Relaxed structures from a DFT study of Al(CH3)2Cl adsorbed on Al-terminated RuAl(100) precovered with 2.5 (EtCp) per nm²

They can include metastable forms and reference structures, such as a clean host or a free molecule. Learned potentials proposed many of the starting structures, and made any amorphous part.

A slab (Al72C28H36Ru54), relaxed in rev-vdW-DF2 with the first 72 atoms held:
190
Lattice="12.6974 0 0 0 12.6974 0 0 0 30" pbc="T T F"
Al 0 0 6
Al 4.233 0 6
Al 8.465 0 6
Al 2.116 2.116 6
Al 6.349 2.116 6
Al 10.581 2.116 6
Al 0 4.233 6
Al 4.233 4.233 6
Al 8.465 4.233 6
Al 2.116 6.349 6
Al 6.349 6.349 6
Al 10.581 6.349 6
Al 0 8.465 6
Al 4.233 8.465 6
Al 8.465 8.465 6
Al 2.116 10.581 6
Al 6.349 10.581 6
Al 10.581 10.581 6
Ru 2.116 0 7.496
Ru 6.349 0 7.496
Ru 10.581 0 7.496
Ru 0 2.116 7.496
Ru 4.233 2.116 7.496
Ru 8.465 2.116 7.496
Ru 2.116 4.233 7.496
Ru 6.349 4.233 7.496
Ru 10.581 4.233 7.496
Ru 0 6.349 7.496
Ru 4.233 6.349 7.496
Ru 8.465 6.349 7.496
Ru 2.116 8.465 7.496
Ru 6.349 8.465 7.496
Ru 10.581 8.465 7.496
Ru 0 10.581 7.496
Ru 4.233 10.581 7.496
Ru 8.465 10.581 7.496
Al 0 0 8.993
Al 4.233 0 8.993
Al 8.465 0 8.993
Al 2.116 2.116 8.993
Al 6.349 2.116 8.993
Al 10.581 2.116 8.993
Al 0 4.233 8.993
Al 4.233 4.233 8.993
Al 8.465 4.233 8.993
Al 2.116 6.349 8.993
Al 6.349 6.349 8.993
Al 10.581 6.349 8.993
Al 0 8.465 8.993
Al 4.233 8.465 8.993
Al 8.465 8.465 8.993
Al 2.116 10.581 8.993
Al 6.349 10.581 8.993
Al 10.581 10.581 8.993
Ru 2.116 0 10.489
Ru 6.349 0 10.489
Ru 10.581 0 10.489
Ru 0 2.116 10.489
Ru 4.233 2.116 10.489
Ru 8.465 2.116 10.489
Ru 2.116 4.233 10.489
Ru 6.349 4.233 10.489
Ru 10.581 4.233 10.489
Ru 0 6.349 10.489
Ru 4.233 6.349 10.489
Ru 8.465 6.349 10.489
Ru 2.116 8.465 10.489
Ru 6.349 8.465 10.489
Ru 10.581 8.465 10.489
Ru 0 10.581 10.489
Ru 4.233 10.581 10.489
Ru 8.465 10.581 10.489
Al 4.222 0.005 11.968
Al 8.478 0.005 11.968
Al 2.132 2.12 11.966
Al 6.343 2.131 11.97
Al 10.563 2.117 11.97
Al 4.234 4.206 11.97
Al 8.468 4.226 11.974
Al 12.693 4.249 11.969
Al 10.597 6.328 11.987
Al 2.093 6.354 11.972
Al 6.373 6.357 11.971
Al 0.025 8.452 11.973
Al 4.243 8.485 11.982
Al 8.442 8.459 11.972
Al 2.114 10.583 11.97
Al 6.341 10.569 11.962
Al 10.585 10.61 11.965
Al 12.688 12.68 11.965
Ru 12.695 2.127 13.443
Ru 4.236 6.343 13.404
Ru 10.587 8.476 13.4
Ru 2.117 0.018 13.533
Ru 8.474 2.096 13.546
Ru 6.322 4.244 13.533
Ru 2.122 4.262 13.5
Ru 8.475 6.369 13.513
Ru 2.12 8.439 13.515
Ru 4.245 10.555 13.545
Ru 8.472 10.568 13.482
Ru 12.668 10.563 13.539
Ru 6.361 12.691 13.456
Ru 4.203 2.152 13.587
Ru 10.606 4.261 13.552
Ru 0.025 6.324 13.573
Ru 6.366 8.484 13.558
Ru 10.542 12.667 13.574
Al 8.463 4.249 14.745
Al 2.109 10.563 14.746
Al 12.679 0.03 14.76
Al 6.343 2.084 14.784
Al 10.626 2.114 14.79
Al 4.268 12.692 14.757
Al 2.04 2.164 14.854
Al 0.027 4.181 14.928
Al 6.327 6.373 14.854
Al 12.671 8.436 14.874
Al 6.379 10.623 14.852
Al 8.4 12.662 14.937
Al 4.206 4.311 14.99
Al 2.179 6.354 15.011
Al 10.585 6.429 14.967
Al 4.23 8.4 14.957
Al 8.516 8.458 14.982
Al 10.539 10.518 14.966
C 9.453 8.473 16.827
C 4.087 5.125 16.938
C 3.142 6.369 16.851
C 10.494 7.297 16.853
C 4.118 7.598 16.875
C 10.326 9.756 16.938
C 7.966 12.496 17.139
C 1.321 2.701 17.189
C 0.245 3.675 17.185
H 6.678 3.921 17.179
H 10.14 4.361 17.153
C 5.442 7.028 17.203
C 11.799 7.952 17.187
H 7.666 10.259 17.242
H 0.063 11.132 17.171
C 7.224 11.255 17.227
H 2.378 2.956 17.265
C 5.423 5.652 17.288
H 1.818 9.291 17.306
C 11.661 9.321 17.341
H 3.643 0.667 17.369
C 7.019 0.842 17.437
C 0.754 1.435 17.434
H 0.405 4.733 17.423
H 9.027 12.568 17.4
H 1.307 0.499 17.528
C 11.734 2.965 17.496
H 12.689 7.396 17.501
H 6.319 7.631 17.465
C 5.88 11.565 17.477
C 5.747 0.288 17.611
C 12.05 1.593 17.584
H 7.273 1.896 17.567
H 3.742 4.346 17.638
H 10.233 6.525 17.598
H 3.821 8.398 17.574
H 9.918 10.568 17.558
H 5.074 10.839 17.607
H 2.463 6.399 17.726
H 8.775 8.39 17.7
H 11.339 0.798 17.813
H 4.602 2.086 17.782
H 9.628 2.811 17.845
C 6.546 4.812 17.823
H 7.494 5.379 17.776
C 10.421 3.58 17.883
C 12.666 10.29 17.887
C 4.489 1.01 17.998
C 1.349 9.727 18.205
H 2.017 10.514 18.589
H 12.221 10.739 18.796
H 1.299 8.929 18.962
H 5.347 3.794 19.347
C 10.466 4.2 19.288
C 6.288 4.357 19.268
H 11.238 4.982 19.346
C 4.112 0.805 19.472
H 9.499 4.659 19.545
H 7.102 3.707 19.625
H 3.178 1.335 19.716
H 3.97 12.435 19.696
H 6.218 5.224 19.941
H 10.699 3.437 20.045
H 4.909 1.18 20.131

A slab (Al72C28H36Ru54), relaxed in rev-vdW-DF2 with the first 72 atoms held:
190
Lattice="12.6974 0 0 0 12.6974 0 0 0 30" pbc="T T F"
Al 0 0 6
Al 4.233 0 6
Al 8.465 0 6
Al 2.116 2.116 6
Al 6.349 2.116 6
Al 10.581 2.116 6
Al 0 4.233 6
Al 4.233 4.233 6
Al 8.465 4.233 6
Al 2.116 6.349 6
Al 6.349 6.349 6
Al 10.581 6.349 6
Al 0 8.465 6
Al 4.233 8.465 6
Al 8.465 8.465 6
Al 2.116 10.581 6
Al 6.349 10.581 6
Al 10.581 10.581 6
Ru 2.116 0 7.496
Ru 6.349 0 7.496
Ru 10.581 0 7.496
Ru 0 2.116 7.496
Ru 4.233 2.116 7.496
Ru 8.465 2.116 7.496
Ru 2.116 4.233 7.496
Ru 6.349 4.233 7.496
Ru 10.581 4.233 7.496
Ru 0 6.349 7.496
Ru 4.233 6.349 7.496
Ru 8.465 6.349 7.496
Ru 2.116 8.465 7.496
Ru 6.349 8.465 7.496
Ru 10.581 8.465 7.496
Ru 0 10.581 7.496
Ru 4.233 10.581 7.496
Ru 8.465 10.581 7.496
Al 0 0 8.993
Al 4.233 0 8.993
Al 8.465 0 8.993
Al 2.116 2.116 8.993
Al 6.349 2.116 8.993
Al 10.581 2.116 8.993
Al 0 4.233 8.993
Al 4.233 4.233 8.993
Al 8.465 4.233 8.993
Al 2.116 6.349 8.993
Al 6.349 6.349 8.993
Al 10.581 6.349 8.993
Al 0 8.465 8.993
Al 4.233 8.465 8.993
Al 8.465 8.465 8.993
Al 2.116 10.581 8.993
Al 6.349 10.581 8.993
Al 10.581 10.581 8.993
Ru 2.116 0 10.489
Ru 6.349 0 10.489
Ru 10.581 0 10.489
Ru 0 2.116 10.489
Ru 4.233 2.116 10.489
Ru 8.465 2.116 10.489
Ru 2.116 4.233 10.489
Ru 6.349 4.233 10.489
Ru 10.581 4.233 10.489
Ru 0 6.349 10.489
Ru 4.233 6.349 10.489
Ru 8.465 6.349 10.489
Ru 2.116 8.465 10.489
Ru 6.349 8.465 10.489
Ru 10.581 8.465 10.489
Ru 0 10.581 10.489
Ru 4.233 10.581 10.489
Ru 8.465 10.581 10.489
Al 4.224 0.004 11.963
Al 2.132 2.123 11.973
Al 6.335 2.123 11.965
Al 10.574 2.112 11.963
Al 0.003 4.247 11.963
Al 4.229 4.218 11.963
Al 8.465 4.233 11.96
Al 2.1 6.342 11.973
Al 10.595 6.343 11.965
Al 6.357 6.353 11.963
Al 0.008 8.461 11.963
Al 4.246 8.471 11.965
Al 8.449 8.472 11.973
Al 2.116 10.582 11.96
Al 6.352 10.567 11.963
Al 10.578 10.596 11.963
Al 8.481 12.691 11.973
Al 12.684 12.692 11.965
Ru 2.109 0.02 13.52
Ru 6.362 0.006 13.467
Ru 0.014 2.111 13.468
Ru 8.458 2.097 13.518
Ru 2.116 4.233 13.535
Ru 6.34 4.204 13.534
Ru 10.59 4.262 13.535
Ru 4.219 6.354 13.467
Ru 8.472 6.369 13.52
Ru 2.124 8.446 13.518
Ru 10.567 8.459 13.468
Ru 4.241 10.553 13.534
Ru 8.465 10.582 13.535
Ru 12.689 10.611 13.535
Ru 4.207 2.129 13.583
Ru 0.027 6.337 13.584
Ru 6.375 8.477 13.583
Ru 10.555 12.686 13.583
Al 10.602 2.129 14.741
Al 8.465 4.232 14.736
Al 6.326 6.338 14.742
Al 12.676 8.477 14.741
Al 2.116 10.581 14.736
Al 4.255 12.687 14.742
Al 12.69 0.059 14.849
Al 6.343 2.058 14.848
Al 0.011 4.184 14.804
Al 4.221 4.282 14.804
Al 10.589 6.407 14.85
Al 4.239 8.406 14.848
Al 10.57 10.532 14.804
Al 6.36 10.631 14.805
Al 2.061 2.128 14.948
Al 2.175 6.34 14.948
Al 8.521 8.476 14.948
Al 8.407 12.689 14.948
C 8.022 0.135 17.159
C 1.681 1.999 17.162
C 2.562 6.487 17.159
C 8.903 8.345 17.163
C 0.991 0.737 17.294
C 7.299 1.381 17.291
H 7.753 2.371 17.293
H 10.073 2.887 17.275
H 6.829 5.449 17.275
H 9.116 6.104 17.291
C 9.594 7.082 17.293
C 3.285 7.733 17.289
H 2.83 8.723 17.292
H 0.512 9.231 17.273
H 3.755 11.793 17.278
H 1.469 12.455 17.292
H 9.084 0.052 17.417
H 2.74 2.108 17.421
H 1.5 6.404 17.419
H 7.845 8.454 17.422
C 12.335 0.992 17.549
C 0.691 3.012 17.455
C 3.525 5.451 17.459
C 10.947 7.337 17.546
C 9.894 9.358 17.455
C 7.059 11.796 17.458
C 5.956 1.09 17.557
H 0.898 4.078 17.573
H 3.291 4.391 17.578
C 4.628 7.443 17.555
H 9.687 10.424 17.574
H 7.294 10.736 17.577
H 11.566 0.235 17.71
H 5.168 1.828 17.718
C 12.145 2.409 17.659
C 4.783 6.022 17.668
H 11.717 6.581 17.706
H 5.417 8.18 17.714
C 11.137 8.755 17.657
C 5.802 12.367 17.669
C 10.862 3.095 18.03
H 11.011 4.188 17.996
C 6.045 5.302 18.048
C 12.421 9.441 18.027
H 12.272 10.534 17.992
H 5.851 4.216 18.056
H 4.735 10.56 18.059
C 4.54 11.646 18.05
H 3.725 0.462 19.403
H 10.135 1.599 19.45
C 10.333 2.68 19.408
C 6.608 5.745 19.404
H 6.86 6.816 19.4
H 0.452 7.946 19.448
C 0.253 9.027 19.406
C 3.978 12.088 19.407
H 9.391 3.2 19.642
H 7.526 5.188 19.649
H 1.194 9.548 19.639
H 3.061 11.531 19.653
H 11.066 2.919 20.193
H 5.874 5.573 20.204
H 12.217 9.266 20.19
H 4.713 11.918 20.206

A slab (Al72C28H36Ru54), relaxed in rev-vdW-DF2 with the first 72 atoms held:
190
Lattice="12.6974 0 0 0 12.6974 0 0 0 30" pbc="T T F"
Al 0 0 6
Al 4.233 0 6
Al 8.465 0 6
Al 2.116 2.116 6
Al 6.349 2.116 6
Al 10.581 2.116 6
Al 0 4.233 6
Al 4.233 4.233 6
Al 8.465 4.233 6
Al 2.116 6.349 6
Al 6.349 6.349 6
Al 10.581 6.349 6
Al 0 8.465 6
Al 4.233 8.465 6
Al 8.465 8.465 6
Al 2.116 10.581 6
Al 6.349 10.581 6
Al 10.581 10.581 6
Ru 2.116 0 7.496
Ru 6.349 0 7.496
Ru 10.581 0 7.496
Ru 0 2.116 7.496
Ru 4.233 2.116 7.496
Ru 8.465 2.116 7.496
Ru 2.116 4.233 7.496
Ru 6.349 4.233 7.496
Ru 10.581 4.233 7.496
Ru 0 6.349 7.496
Ru 4.233 6.349 7.496
Ru 8.465 6.349 7.496
Ru 2.116 8.465 7.496
Ru 6.349 8.465 7.496
Ru 10.581 8.465 7.496
Ru 0 10.581 7.496
Ru 4.233 10.581 7.496
Ru 8.465 10.581 7.496
Al 0 0 8.993
Al 4.233 0 8.993
Al 8.465 0 8.993
Al 2.116 2.116 8.993
Al 6.349 2.116 8.993
Al 10.581 2.116 8.993
Al 0 4.233 8.993
Al 4.233 4.233 8.993
Al 8.465 4.233 8.993
Al 2.116 6.349 8.993
Al 6.349 6.349 8.993
Al 10.581 6.349 8.993
Al 0 8.465 8.993
Al 4.233 8.465 8.993
Al 8.465 8.465 8.993
Al 2.116 10.581 8.993
Al 6.349 10.581 8.993
Al 10.581 10.581 8.993
Ru 2.116 0 10.489
Ru 6.349 0 10.489
Ru 10.581 0 10.489
Ru 0 2.116 10.489
Ru 4.233 2.116 10.489
Ru 8.465 2.116 10.489
Ru 2.116 4.233 10.489
Ru 6.349 4.233 10.489
Ru 10.581 4.233 10.489
Ru 0 6.349 10.489
Ru 4.233 6.349 10.489
Ru 8.465 6.349 10.489
Ru 2.116 8.465 10.489
Ru 6.349 8.465 10.489
Ru 10.581 8.465 10.489
Ru 0 10.581 10.489
Ru 4.233 10.581 10.489
Ru 8.465 10.581 10.489
Al 4.207 0.013 11.973
Al 8.488 0.006 11.972
Al 2.14 2.111 11.972
Al 6.333 2.137 11.987
Al 10.557 2.108 11.97
Al 4.238 4.216 11.969
Al 8.463 4.239 11.974
Al -0.001 4.259 11.97
Al 2.101 6.345 11.965
Al 6.368 6.349 11.971
Al 10.587 6.334 11.97
Al 0.011 8.46 11.968
Al 4.242 8.483 11.965
Al 8.452 8.46 11.968
Al 2.119 10.58 11.97
Al 6.344 10.553 11.965
Al 10.589 10.594 11.962
Al 12.687 12.678 11.982
Ru 12.694 2.123 13.404
Ru 4.237 6.338 13.442
Ru 6.343 12.687 13.4
Ru 2.112 0.026 13.515
Ru 8.456 2.097 13.512
Ru 2.113 4.203 13.5
Ru 10.609 4.221 13.533
Ru 8.456 6.37 13.549
Ru 2.116 8.449 13.532
Ru 10.57 8.472 13.455
Ru 4.262 10.599 13.539
Ru 8.458 10.595 13.482
Ru 12.684 10.608 13.545
Ru 4.208 2.142 13.573
Ru 6.325 4.205 13.551
Ru 0.029 6.314 13.586
Ru 6.389 8.496 13.576
Ru 10.564 12.679 13.558
Al 8.468 4.216 14.745
Al 2.124 10.6 14.746
Al 2.193 6.302 14.848
Al 6.303 6.352 14.794
Al 10.588 6.381 14.782
Al 4.251 8.435 14.759
Al 12.662 8.471 14.757
Al 4.259 0.029 14.872
Al 10.604 2.092 14.856
Al 4.208 4.285 14.93
Al 8.532 8.502 14.938
Al 10.551 10.54 14.855
Al 8.414 0.008 14.981
Al 0.002 0.066 14.959
Al 6.346 2.037 14.966
Al 2.055 2.111 15.011
Al 0.029 4.156 14.988
Al 6.391 10.646 14.966
C 7.479 12.692 16.826
C 0.107 0.874 16.873
C 6.441 1.173 16.854
C 1.093 2.096 16.851
C 0.158 3.347 16.94
C 6.602 11.411 16.937
C 8.977 8.684 17.141
C 5.136 0.522 17.19
C 11.483 1.456 17.198
H 6.823 4.11 17.152
H 10.286 4.577 17.189
C 4.015 4.791 17.186
C 2.939 5.763 17.197
C 9.717 9.927 17.22
H 4.157 10.047 17.167
H 9.273 10.922 17.237
C 11.517 2.831 17.293
H 1.881 5.508 17.268
H 2.415 11.9 17.31
C 5.268 11.85 17.341
H 3.86 3.734 17.43
C 3.504 7.031 17.433
C 9.926 7.644 17.441
H 0.604 7.815 17.356
H 7.916 8.612 17.404
H 10.602 0.861 17.465
H 4.247 1.082 17.501
C 5.226 5.505 17.489
H 2.951 7.966 17.529
C 11.063 9.62 17.469
H 0.395 0.076 17.579
H 6.706 1.947 17.595
H 0.512 4.128 17.632
H 9.674 6.59 17.576
C 4.907 6.875 17.576
C 11.198 8.2 17.609
H 11.867 10.348 17.595
H 7.007 10.599 17.56
H 8.158 0.075 17.699
H 1.772 2.06 17.725
H 9.449 3.128 17.777
C 10.404 3.683 17.829
H 7.33 5.661 17.844
H 12.342 6.402 17.787
H 5.618 7.672 17.801
C 6.538 4.891 17.88
C 4.258 10.886 17.885
C 12.458 7.48 17.993
C 2.882 11.458 18.206
H 2.209 10.674 18.587
H 4.701 10.431 18.792
H 2.938 12.251 18.967
H 5.721 3.486 19.339
C 10.663 4.127 19.278
C 6.488 4.272 19.286
H 11.612 4.678 19.363
H 7.456 3.82 19.55
C 0.148 7.696 19.463
H 9.858 4.787 19.635
H 1.08 7.164 19.706
H 0.297 8.765 19.676
H 10.72 3.256 19.947
H 6.244 5.035 20.04
H 12.05 7.332 20.13

A slab (Al72C28H36Ru54), relaxed in rev-vdW-DF2 with the first 72 atoms held:
190
Lattice="12.6974 0 0 0 12.6974 0 0 0 30" pbc="T T F"
Al 0 0 6
Al 4.233 0 6
Al 8.465 0 6
Al 2.116 2.116 6
Al 6.349 2.116 6
Al 10.581 2.116 6
Al 0 4.233 6
Al 4.233 4.233 6
Al 8.465 4.233 6
Al 2.116 6.349 6
Al 6.349 6.349 6
Al 10.581 6.349 6
Al 0 8.465 6
Al 4.233 8.465 6
Al 8.465 8.465 6
Al 2.116 10.581 6
Al 6.349 10.581 6
Al 10.581 10.581 6
Ru 2.116 0 7.496
Ru 6.349 0 7.496
Ru 10.581 0 7.496
Ru 0 2.116 7.496
Ru 4.233 2.116 7.496
Ru 8.465 2.116 7.496
Ru 2.116 4.233 7.496
Ru 6.349 4.233 7.496
Ru 10.581 4.233 7.496
Ru 0 6.349 7.496
Ru 4.233 6.349 7.496
Ru 8.465 6.349 7.496
Ru 2.116 8.465 7.496
Ru 6.349 8.465 7.496
Ru 10.581 8.465 7.496
Ru 0 10.581 7.496
Ru 4.233 10.581 7.496
Ru 8.465 10.581 7.496
Al 0 0 8.993
Al 4.233 0 8.993
Al 8.465 0 8.993
Al 2.116 2.116 8.993
Al 6.349 2.116 8.993
Al 10.581 2.116 8.993
Al 0 4.233 8.993
Al 4.233 4.233 8.993
Al 8.465 4.233 8.993
Al 2.116 6.349 8.993
Al 6.349 6.349 8.993
Al 10.581 6.349 8.993
Al 0 8.465 8.993
Al 4.233 8.465 8.993
Al 8.465 8.465 8.993
Al 2.116 10.581 8.993
Al 6.349 10.581 8.993
Al 10.581 10.581 8.993
Ru 2.116 0 10.489
Ru 6.349 0 10.489
Ru 10.581 0 10.489
Ru 0 2.116 10.489
Ru 4.233 2.116 10.489
Ru 8.465 2.116 10.489
Ru 2.116 4.233 10.489
Ru 6.349 4.233 10.489
Ru 10.581 4.233 10.489
Ru 0 6.349 10.489
Ru 4.233 6.349 10.489
Ru 8.465 6.349 10.489
Ru 2.116 8.465 10.489
Ru 6.349 8.465 10.489
Ru 10.581 8.465 10.489
Ru 0 10.581 10.489
Ru 4.233 10.581 10.489
Ru 8.465 10.581 10.489
Al 4.207 0.005 11.98
Al 8.481 0.004 11.964
Al 2.137 2.114 11.97
Al 6.338 2.137 11.982
Al 10.572 2.121 11.964
Al 4.238 4.203 11.97
Al 8.468 4.233 11.969
Al 12.693 4.251 11.97
Al 10.596 6.332 11.986
Al 2.088 6.354 11.974
Al 6.371 6.353 11.972
Al 0.021 8.454 11.978
Al 4.235 8.492 11.987
Al 8.442 8.457 11.97
Al 2.116 10.583 11.98
Al 6.333 10.562 11.966
Al 10.59 10.602 11.964
Al 12.695 12.678 11.969
Ru 0.003 2.129 13.445
Ru 4.234 6.339 13.399
Ru 10.582 8.474 13.407
Ru 6.345 12.693 13.407
Ru 2.127 0.017 13.541
Ru 8.466 2.097 13.5
Ru 6.326 4.22 13.538
Ru 2.126 4.252 13.489
Ru 8.467 6.368 13.507
Ru 2.112 8.437 13.521
Ru 6.354 8.493 13.55
Ru 8.455 10.576 13.462
Ru 10.549 12.666 13.549
Ru 4.226 2.139 13.579
Ru 10.608 4.268 13.553
Ru 0.018 6.324 13.585
Ru 4.258 10.576 13.562
Ru 12.666 10.564 13.556
Al 8.461 4.235 14.739
Al 12.682 0.039 14.766
Al 10.606 2.111 14.765
Al 6.323 6.367 14.841
Al 2.118 10.564 14.756
Al 4.278 0.018 14.876
Al 2.063 2.159 14.864
Al 0.034 4.171 14.93
Al 12.662 8.436 14.891
Al 6.376 2.047 14.956
Al 4.223 4.29 14.981
Al 2.176 6.332 15.001
Al 10.562 6.438 14.973
Al 4.221 8.4 14.951
Al 8.484 8.476 14.964
Al 10.51 10.518 14.958
Al 6.391 10.642 14.97
Al 8.424 12.677 14.96
C 3.135 6.314 16.842
C 9.363 8.481 16.821
C 7.566 12.684 16.826
C 6.599 1.202 16.879
C 4.108 5.098 16.932
C 10.398 7.311 16.868
C 4.071 7.561 16.869
C 10.224 9.758 16.949
C 6.646 11.449 16.951
H 6.841 4.052 17.108
H 10.207 4.322 17.148
C 1.385 2.648 17.164
C 0.314 3.631 17.184
C 5.405 7.037 17.208
C 11.69 7.961 17.23
H 3.932 10.347 17.22
H 0.174 10.99 17.168
C 5.295 0.632 17.271
H 2.443 2.896 17.269
C 5.43 5.66 17.285
C 0.809 1.384 17.41
H 0.483 4.686 17.426
C 11.544 9.332 17.385
C 5.34 11.952 17.378
H 1.358 0.446 17.493
H 6.944 2.014 17.537
C 11.802 2.927 17.497
H 6.265 7.667 17.465
H 7.055 10.602 17.522
H 9.78 10.602 17.499
H 8.305 0.024 17.65
H 4.432 1.23 17.583
C 12.108 1.551 17.569
H 3.782 4.303 17.622
H 10.115 6.518 17.582
H 12.57 7.403 17.563
H 3.733 8.355 17.55
H 2.444 6.328 17.708
H 8.642 8.407 17.658
H 11.387 0.76 17.786
C 6.586 4.863 17.816
H 1.671 9.078 17.847
H 9.696 2.78 17.855
C 10.491 3.547 17.883
H 7.476 5.515 17.887
C 12.55 10.281 17.96
C 4.252 11.106 17.958
H 3.371 11.74 18.162
C 1.072 9.623 18.595
H 12.024 10.905 18.706
H 5.542 9.717 19.048
H 5.436 3.543 19.131
H 1.719 10.377 19.061
C 6.283 4.243 19.188
C 4.702 10.399 19.245
C 10.545 4.181 19.283
H 11.306 4.974 19.324
H 0.775 8.905 19.373
H 9.575 4.629 19.547
H 7.154 3.683 19.562
H 3.885 9.804 19.676
H 6.031 5.022 19.923
H 10.797 3.429 20.044
H 5.031 11.132 19.997

A slab (Al73C30ClH42Ru54), relaxed in rev-vdW-DF2 with the first 72 atoms held:
200
Lattice="12.6974 0 0 0 12.6974 0 0 0 30" pbc="T T F"
Al 0 0 6
Al 4.233 0 6
Al 8.465 0 6
Al 2.116 2.116 6
Al 6.349 2.116 6
Al 10.581 2.116 6
Al 0 4.233 6
Al 4.233 4.233 6
Al 8.465 4.233 6
Al 2.116 6.349 6
Al 6.349 6.349 6
Al 10.581 6.349 6
Al 0 8.465 6
Al 4.233 8.465 6
Al 8.465 8.465 6
Al 2.116 10.581 6
Al 6.349 10.581 6
Al 10.581 10.581 6
Ru 2.116 0 7.496
Ru 6.349 0 7.496
Ru 10.581 0 7.496
Ru 0 2.116 7.496
Ru 4.233 2.116 7.496
Ru 8.465 2.116 7.496
Ru 2.116 4.233 7.496
Ru 6.349 4.233 7.496
Ru 10.581 4.233 7.496
Ru 0 6.349 7.496
Ru 4.233 6.349 7.496
Ru 8.465 6.349 7.496
Ru 2.116 8.465 7.496
Ru 6.349 8.465 7.496
Ru 10.581 8.465 7.496
Ru 0 10.581 7.496
Ru 4.233 10.581 7.496
Ru 8.465 10.581 7.496
Al 0 0 8.993
Al 4.233 0 8.993
Al 8.465 0 8.993
Al 2.116 2.116 8.993
Al 6.349 2.116 8.993
Al 10.581 2.116 8.993
Al 0 4.233 8.993
Al 4.233 4.233 8.993
Al 8.465 4.233 8.993
Al 2.116 6.349 8.993
Al 6.349 6.349 8.993
Al 10.581 6.349 8.993
Al 0 8.465 8.993
Al 4.233 8.465 8.993
Al 8.465 8.465 8.993
Al 2.116 10.581 8.993
Al 6.349 10.581 8.993
Al 10.581 10.581 8.993
Ru 2.116 0 10.489
Ru 6.349 0 10.489
Ru 10.581 0 10.489
Ru 0 2.116 10.489
Ru 4.233 2.116 10.489
Ru 8.465 2.116 10.489
Ru 2.116 4.233 10.489
Ru 6.349 4.233 10.489
Ru 10.581 4.233 10.489
Ru 0 6.349 10.489
Ru 4.233 6.349 10.489
Ru 8.465 6.349 10.489
Ru 2.116 8.465 10.489
Ru 6.349 8.465 10.489
Ru 10.581 8.465 10.489
Ru 0 10.581 10.489
Ru 4.233 10.581 10.489
Ru 8.465 10.581 10.489
Al 6.335 2.101 11.95
Al 0.023 0.006 11.979
Al 4.223 0.023 11.984
Al 2.113 2.117 11.989
Al 10.596 2.136 11.97
Al 0 4.232 11.99
Al 4.208 4.229 11.976
Al 8.483 4.24 11.955
Al 2.118 6.339 11.969
Al 10.578 6.341 11.974
Al 6.346 6.366 11.964
Al 4.237 8.44 11.962
Al 8.463 8.463 11.967
Al 12.695 8.476 11.97
Al 2.089 10.593 11.979
Al 6.375 10.573 11.961
Al 10.595 10.552 11.972
Al 8.445 12.694 11.963
Ru 6.355 4.241 13.437
Ru 4.24 10.574 13.395
Ru 10.585 12.691 13.398
Ru 8.482 2.112 13.474
Ru 12.69 2.128 13.535
Ru 8.45 6.331 13.525
Ru 12.696 6.338 13.517
Ru 4.238 6.37 13.537
Ru 2.141 8.496 13.503
Ru 6.326 8.457 13.539
Ru 10.582 8.476 13.542
Ru 8.469 10.601 13.515
Ru 2.091 12.686 13.545
Ru 6.357 12.68 13.517
Ru 4.213 2.092 13.552
Ru 2.116 4.216 13.574
Ru 10.557 4.197 13.562
Ru 0.014 10.614 13.576
Al 6.362 2.122 14.719
Al 8.444 8.478 14.749
Al 4.295 4.224 14.808
Al 10.577 6.336 14.775
Al 2.121 6.375 14.763
Al 0.028 8.469 14.764
Al 8.507 0.024 14.938
Al 2.1 2.09 14.911
Al 8.397 4.191 14.856
Al 12.671 4.248 14.926
Al 6.331 6.299 14.887
Al 6.326 10.588 14.853
Al 10.565 10.638 14.889
Al 4.219 12.632 14.938
Al 12.636 0.043 14.974
Al 10.563 2.048 14.97
Al 4.235 8.531 14.971
Al 2.194 10.592 15.013
C 9.345 0.121 16.838
C 10.527 1.153 16.825
C 3.188 10.546 16.841
C 11.801 0.279 16.948
C 4.163 9.326 16.922
C 4.123 11.794 16.856
H 6.602 1.417 17.066
H 12.523 3.147 17.071
C 12.545 4.24 17.148
H 1.997 4.991 17.242
C 6.022 5.798 17.157
H 6.932 8.298 17.2
H 0.383 10.368 17.231
C 5.454 11.27 17.191
C 9.996 11.515 17.168
C 5.348 4.528 17.278
C 7.413 5.54 17.282
H 8.201 6.291 17.312
H 5.536 6.761 17.313
C 5.483 9.894 17.28
C 11.364 11.65 17.346
Cl 2.26 2.042 17.428
C 6.31 3.523 17.44
C 7.602 4.137 17.37
H 4.274 4.39 17.434
H 12.643 0.702 17.512
H 10.372 4.539 17.489
H 9.448 10.626 17.492
H 6.316 11.893 17.451
H 3.785 12.603 17.521
H 8.562 0.38 17.573
H 4.982 1.864 17.638
H 8.537 3.626 17.609
C 11.382 4.935 17.568
H 3.827 8.516 17.588
H 10.445 1.849 17.683
C 0.994 5.011 17.693
H 2.521 10.563 17.722
C 6.052 2.085 17.767
H 1.503 8.019 17.765
C 6.652 9.145 17.852
H 7.526 9.819 17.872
C 12.261 10.607 17.934
H 11.689 9.675 18.087
C 11.747 6.142 18.176
C 0.455 6.223 18.228
H 11.063 6.897 18.567
C 1.22 7.435 18.665
H 3.201 6.541 18.932
Al 1.465 3.473 19.129
H 0.811 11.968 19.105
C 6.494 1.724 19.195
H 0.539 8.086 19.236
H 7.574 1.88 19.33
H 5.53 7.94 19.303
C 6.382 8.634 19.275
C 0.175 11.084 19.262
H 6.267 0.67 19.418
H 12.033 1.982 19.395
C 2.476 7.154 19.489
H 3.91 4.3 19.716
H 7.26 8.099 19.669
H 0.8 10.299 19.711
H 2.974 8.096 19.762
H 5.965 2.353 19.925
H 6.156 9.474 19.948
C 12.582 2.71 20.011
H 12.086 11.356 19.982
C 3.08 3.778 20.211
H 11.866 3.504 20.285
H 2.23 6.616 20.415
H 3.457 2.79 20.529
H 0.178 2.203 20.944
H 2.833 4.334 21.13
